{"compound": "monoclinic CuAsO4", "space_group": "No. 12", "method": "MGGAC", "hole mass (harmonic mean over directions) [m_e]": 3.705}